Li$_2$PdF$_6$ [P4$_2$/mnm, no. 136] | r2SCAN shifted to the HSE06 gap | direct optical absorption onset E$_{onset}$ at 1 μm⁻¹: 4.49 eV | calculated absorption onset energy minus bandgap: 0.21 eV | direct optical absorption onset E$_{onset}$ at 10 μm⁻¹: 4.64 eV | coefficient of direct absorption for 589 nm light: 0.00 per μm | ideal solar cell efficiency for a 0.5 μm thick absorber with direct absorption only: 0.0 %
C$_8$H$_4$N$_4$O$_2$Pb [C222$_1$, no. 20] | r2SCAN+rVV10 shifted to the HSE06 gap | direct optical absorption onset E$_{onset}$ at 1 μm⁻¹: 4.62 eV | calculated absorption onset energy minus bandgap: 0.05 eV | direct optical absorption onset E$_{onset}$ at 10 μm⁻¹: 4.66 eV | coefficient of direct absorption for 589 nm light: 0.00 per μm | ideal solar cell efficiency for a 0.5 μm thick absorber with direct absorption only: 0.0 %
BiScO$_3$ [Pnma, no. 62] | r2SCAN shifted to the HSE06 gap + spin-orbit coupling | direct optical absorption onset E$_{onset}$ at 1 μm⁻¹: 3.60 eV | calculated absorption onset energy minus bandgap: 0.07 eV | direct optical absorption onset E$_{onset}$ at 10 μm⁻¹: 3.80 eV | coefficient of direct absorption for 589 nm light: 0.00 per μm | ideal solar cell efficiency for a 0.5 μm thick absorber with direct absorption only: 0.9 %
RbTbS2 [R-3m] | r2SCAN+rVV10 shifted to the HSE06 gap (remark: 4f levels left out) | direct optical absorption onset E$_{onset}$ at 1 μm⁻¹: 3.87 eV | calculated absorption onset energy minus bandgap: 0.69 eV | direct optical absorption onset E$_{onset}$ at 10 μm⁻¹: 3.93 eV | coefficient of direct absorption for 589 nm light: 0.00 per μm | ideal solar cell efficiency for a 0.5 μm thick absorber with direct absorption only: 0.1 %
Li$_4$MnSi$_2$S$_7$ [Cc, no. 9] | r2SCAN shifted to the HSE06 gap | direct optical absorption onset E$_{onset}$ at 1 μm⁻¹: 4.25 eV | calculated absorption onset energy minus bandgap: 0.08 eV | direct optical absorption onset E$_{onset}$ at 10 μm⁻¹: 5.13 eV | coefficient of direct absorption for 589 nm light: 0.00 per μm | ideal solar cell efficiency for a 0.5 μm thick absorber with direct absorption only: 0.0 %
Na$_2$B$_2$O$_4$(OH)$_4$·6H$_2$O [P-1, no. 2] | r2SCAN+rVV10 shifted to the HSE06 gap | direct optical absorption onset E$_{onset}$ at 1 μm⁻¹: 6.82 eV | calculated absorption onset energy minus bandgap: 0.33 eV | direct optical absorption onset E$_{onset}$ at 10 μm⁻¹: 8.54 eV | coefficient of direct absorption for 589 nm light: 0.00 per μm | ideal solar cell efficiency for a 0.5 μm thick absorber with direct absorption only: 0.0 %
K$_3$Pm$_2$AcSe$_6$ [C2/m, no. 12] | r2SCAN+rVV10 shifted to the HSE06 gap (remark: 4f levels left out) | direct optical absorption onset E$_{onset}$ at 1 μm⁻¹: 3.31 eV | calculated absorption onset energy minus bandgap: 0.45 eV | direct optical absorption onset E$_{onset}$ at 10 μm⁻¹: 3.48 eV | coefficient of direct absorption for 589 nm light: 0.00 per μm | ideal solar cell efficiency for a 0.5 μm thick absorber with direct absorption only: 1.9 %
C$_{12}$H$_9$CdN$_3$O$_4$ [P-1, no. 2] | r2SCAN+rVV10 shifted to the HSE06 gap | direct optical absorption onset E$_{onset}$ at 1 μm⁻¹: 4.23 eV | calculated absorption onset energy minus bandgap: 0.00 eV | direct optical absorption onset E$_{onset}$ at 10 μm⁻¹: 4.25 eV | coefficient of direct absorption for 589 nm light: 0.00 per μm | ideal solar cell efficiency for a 0.5 μm thick absorber with direct absorption only: 0.0 %
RbReO3S [P21/c] | r2SCAN shifted to the HSE06 gap | direct optical absorption onset E$_{onset}$ at 1 μm⁻¹: 3.87 eV | calculated absorption onset energy minus bandgap: 0.00 eV | direct optical absorption onset E$_{onset}$ at 10 μm⁻¹: 3.97 eV | coefficient of direct absorption for 589 nm light: 0.00 per μm | ideal solar cell efficiency for a 0.5 μm thick absorber with direct absorption only: 0.1 %
BiMoO4F [C2/m] | r2SCAN shifted to the HSE06 gap | direct optical absorption onset E$_{onset}$ at 1 μm⁻¹: 4.75 eV | calculated absorption onset energy minus bandgap: 0.15 eV | direct optical absorption onset E$_{onset}$ at 10 μm⁻¹: 4.94 eV | coefficient of direct absorption for 589 nm light: 0.00 per μm | ideal solar cell efficiency for a 0.5 μm thick absorber with direct absorption only: 0.0 %
Cs$_6$HBr$_5$ [C2/m, no. 12] | r2SCAN+rVV10 shifted to the HSE06 gap | direct optical absorption onset E$_{onset}$ at 1 μm⁻¹: 4.34 eV | calculated absorption onset energy minus bandgap: 0.18 eV | direct optical absorption onset E$_{onset}$ at 10 μm⁻¹: 5.11 eV | coefficient of direct absorption for 589 nm light: 0.00 per μm | ideal solar cell efficiency for a 0.5 μm thick absorber with direct absorption only: 0.0 %
C9H6O3W [P21/m] | r2SCAN+rVV10 shifted to the HSE06 gap | direct optical absorption onset E$_{onset}$ at 1 μm⁻¹: 3.63 eV | calculated absorption onset energy minus bandgap: 0.08 eV | direct optical absorption onset E$_{onset}$ at 10 μm⁻¹: 3.74 eV | coefficient of direct absorption for 589 nm light: 0.00 per μm | ideal solar cell efficiency for a 0.5 μm thick absorber with direct absorption only: 0.8 %
BaS$_4$O$_{13}$ [C2/c, no. 15] | r2SCAN shifted to the HSE06 gap | direct optical absorption onset E$_{onset}$ at 1 μm⁻¹: 7.68 eV | calculated absorption onset energy minus bandgap: 0.64 eV | direct optical absorption onset E$_{onset}$ at 10 μm⁻¹: 8.30 eV | coefficient of direct absorption for 589 nm light: 0.00 per μm | ideal solar cell efficiency for a 0.5 μm thick absorber with direct absorption only: 0.0 %
Cs$_2$K$_3$TlCl$_6$ [C2/m, no. 12] | r2SCAN shifted to the HSE06 gap + spin-orbit coupling | direct optical absorption onset E$_{onset}$ at 1 μm⁻¹: 4.94 eV | calculated absorption onset energy minus bandgap: 0.02 eV | direct optical absorption onset E$_{onset}$ at 10 μm⁻¹: 5.03 eV | coefficient of direct absorption for 589 nm light: 0.00 per μm | ideal solar cell efficiency for a 0.5 μm thick absorber with direct absorption only: 0.0 %
LaBiO$_2$S [P3m1, no. 156] | r2SCAN shifted to the HSE06 gap | direct optical absorption onset E$_{onset}$ at 1 μm⁻¹: 3.90 eV | calculated absorption onset energy minus bandgap: 0.41 eV | direct optical absorption onset E$_{onset}$ at 10 μm⁻¹: 4.00 eV | coefficient of direct absorption for 589 nm light: 0.00 per μm | ideal solar cell efficiency for a 0.5 μm thick absorber with direct absorption only: 0.1 %
CsCaMnCl$_5$ [C2/c, no. 15] | r2SCAN+U+rVV10 shifted to the HSE06 gap | direct optical absorption onset E$_{onset}$ at 1 μm⁻¹: 5.92 eV | calculated absorption onset energy minus bandgap: 0.21 eV | direct optical absorption onset E$_{onset}$ at 10 μm⁻¹: 6.72 eV | coefficient of direct absorption for 589 nm light: 0.00 per μm | ideal solar cell efficiency for a 0.5 μm thick absorber with direct absorption only: 0.0 %
LiVH4P4O14 [P-1] | r2SCAN+U+rVV10 shifted to the HSE06 gap | direct optical absorption onset E$_{onset}$ at 1 μm⁻¹: 5.42 eV | calculated absorption onset energy minus bandgap: 1.82 eV | direct optical absorption onset E$_{onset}$ at 10 μm⁻¹: 5.56 eV | coefficient of direct absorption for 589 nm light: 0.00 per μm | ideal solar cell efficiency for a 0.5 μm thick absorber with direct absorption only: 0.0 %
Ba$_3$PbCl$_4$F$_4$ [P4mm, no. 99] | r2SCAN shifted to the HSE06 gap + spin-orbit coupling | direct optical absorption onset E$_{onset}$ at 1 μm⁻¹: 4.90 eV | calculated absorption onset energy minus bandgap: 0.00 eV | direct optical absorption onset E$_{onset}$ at 10 μm⁻¹: 4.99 eV | coefficient of direct absorption for 589 nm light: 0.00 per μm | ideal solar cell efficiency for a 0.5 μm thick absorber with direct absorption only: 0.0 %
Ba3Se2Br2 [C2/m] | r2SCAN+rVV10 shifted to the HSE06 gap | direct optical absorption onset E$_{onset}$ at 1 μm⁻¹: 3.70 eV | calculated absorption onset energy minus bandgap: 0.22 eV | direct optical absorption onset E$_{onset}$ at 10 μm⁻¹: 4.23 eV | coefficient of direct absorption for 589 nm light: 0.00 per μm | ideal solar cell efficiency for a 0.5 μm thick absorber with direct absorption only: 0.5 %
NaTlAl$_2$Cl$_8$ [R-3, no. 148] | r2SCAN+rVV10 shifted to the HSE06 gap | direct optical absorption onset E$_{onset}$ at 1 μm⁻¹: 6.64 eV | calculated absorption onset energy minus bandgap: 0.01 eV | direct optical absorption onset E$_{onset}$ at 10 μm⁻¹: 6.64 eV | coefficient of direct absorption for 589 nm light: 0.00 per μm | ideal solar cell efficiency for a 0.5 μm thick absorber with direct absorption only: 0.0 %
NaBaScSi$_2$O$_7$ [P2$_1$/m, no. 11] | r2SCAN shifted to the HSE06 gap | direct optical absorption onset E$_{onset}$ at 1 μm⁻¹: 6.78 eV | calculated absorption onset energy minus bandgap: 0.39 eV | direct optical absorption onset E$_{onset}$ at 10 μm⁻¹: 7.01 eV | coefficient of direct absorption for 589 nm light: 0.00 per μm | ideal solar cell efficiency for a 0.5 μm thick absorber with direct absorption only: 0.0 %
C$_{10}$H$_{10}$Cl$_2$CoN$_2$O$_2$ [C2/c, no. 15] | r2SCAN+rVV10 shifted to the HSE06 gap | direct optical absorption onset E$_{onset}$ at 1 μm⁻¹: 4.03 eV | calculated absorption onset energy minus bandgap: 0.01 eV | direct optical absorption onset E$_{onset}$ at 10 μm⁻¹: 4.16 eV | coefficient of direct absorption for 589 nm light: 0.00 per μm | ideal solar cell efficiency for a 0.5 μm thick absorber with direct absorption only: 0.0 %
(NO)(BrF4) [I4cm] | r2SCAN+rVV10 shifted to the HSE06 gap | direct optical absorption onset E$_{onset}$ at 1 μm⁻¹: 3.35 eV | calculated absorption onset energy minus bandgap: 0.02 eV | direct optical absorption onset E$_{onset}$ at 10 μm⁻¹: 3.45 eV | coefficient of direct absorption for 589 nm light: 0.00 per μm | ideal solar cell efficiency for a 0.5 μm thick absorber with direct absorption only: 2.0 %
4H-CdBr$_2$ | r2SCAN+rVV10 shifted to the HSE06 gap | direct optical absorption onset E$_{onset}$ at 1 μm⁻¹: 4.25 eV | calculated absorption onset energy minus bandgap: 0.19 eV | direct optical absorption onset E$_{onset}$ at 10 μm⁻¹: 4.97 eV | coefficient of direct absorption for 589 nm light: 0.00 per μm | ideal solar cell efficiency for a 0.5 μm thick absorber with direct absorption only: 0.0 %
RbZnSbBr$_6$ [P312, no. 149] | r2SCAN+rVV10 shifted to the HSE06 gap | direct optical absorption onset E$_{onset}$ at 1 μm⁻¹: 3.72 eV | calculated absorption onset energy minus bandgap: 0.00 eV | direct optical absorption onset E$_{onset}$ at 10 μm⁻¹: 3.83 eV | coefficient of direct absorption for 589 nm light: 0.00 per μm | ideal solar cell efficiency for a 0.5 μm thick absorber with direct absorption only: 0.5 %
SmYS$_2$Cl$_2$ [Pmm2, no. 25] | r2SCAN+rVV10 shifted to the HSE06 gap (remark: 4f levels left out) | direct optical absorption onset E$_{onset}$ at 1 μm⁻¹: 4.18 eV | calculated absorption onset energy minus bandgap: 0.41 eV | direct optical absorption onset E$_{onset}$ at 10 μm⁻¹: 4.36 eV | coefficient of direct absorption for 589 nm light: 0.00 per μm | ideal solar cell efficiency for a 0.5 μm thick absorber with direct absorption only: 0.0 %
Ca$_2$BiScO$_6$ [P2$_1$/c, no. 14] | r2SCAN shifted to the HSE06 gap | direct optical absorption onset E$_{onset}$ at 1 μm⁻¹: 4.16 eV | calculated absorption onset energy minus bandgap: 0.43 eV | direct optical absorption onset E$_{onset}$ at 10 μm⁻¹: 4.31 eV | coefficient of direct absorption for 589 nm light: 0.00 per μm | ideal solar cell efficiency for a 0.5 μm thick absorber with direct absorption only: 0.0 %
Cu$_2$CoSiO$_5$ [C2/m, no. 12] | r2SCAN+U shifted to the HSE06 gap | direct optical absorption onset E$_{onset}$ at 1 μm⁻¹: 3.53 eV | calculated absorption onset energy minus bandgap: 0.13 eV | direct optical absorption onset E$_{onset}$ at 10 μm⁻¹: 3.59 eV | coefficient of direct absorption for 589 nm light: 0.00 per μm | ideal solar cell efficiency for a 0.5 μm thick absorber with direct absorption only: 1.2 %
Sr$_3$AgSbO$_6$ [R-3c, no. 167] | r2SCAN shifted to the HSE06 gap | direct optical absorption onset E$_{onset}$ at 1 μm⁻¹: 4.63 eV | calculated absorption onset energy minus bandgap: 1.13 eV | direct optical absorption onset E$_{onset}$ at 10 μm⁻¹: 5.48 eV | coefficient of direct absorption for 589 nm light: 0.00 per μm | ideal solar cell efficiency for a 0.5 μm thick absorber with direct absorption only: 0.0 %
Li$_2$CaPbBr$_6$ [R3, no. 146] | r2SCAN+rVV10 shifted to the HSE06 gap | direct optical absorption onset E$_{onset}$ at 1 μm⁻¹: 4.62 eV | calculated absorption onset energy minus bandgap: 0.12 eV | direct optical absorption onset E$_{onset}$ at 10 μm⁻¹: 4.86 eV | coefficient of direct absorption for 589 nm light: 0.00 per μm | ideal solar cell efficiency for a 0.5 μm thick absorber with direct absorption only: 0.0 %
CmOAt [P4/nmm, no. 129] | r2SCAN+rVV10 shifted to the HSE06 gap | direct optical absorption onset E$_{onset}$ at 1 μm⁻¹: 3.66 eV | calculated absorption onset energy minus bandgap: 0.16 eV | direct optical absorption onset E$_{onset}$ at 10 μm⁻¹: 3.98 eV | coefficient of direct absorption for 589 nm light: 0.00 per μm | ideal solar cell efficiency for a 0.5 μm thick absorber with direct absorption only: 0.7 %
C$_{18}$H$_{20}$O$_8$P$_2$Pb [C2, no. 5] | r2SCAN+rVV10 shifted to the HSE06 gap | direct optical absorption onset E$_{onset}$ at 1 μm⁻¹: 5.17 eV | calculated absorption onset energy minus bandgap: 0.02 eV | direct optical absorption onset E$_{onset}$ at 10 μm⁻¹: 5.21 eV | coefficient of direct absorption for 589 nm light: 0.00 per μm | ideal solar cell efficiency for a 0.5 μm thick absorber with direct absorption only: 0.0 %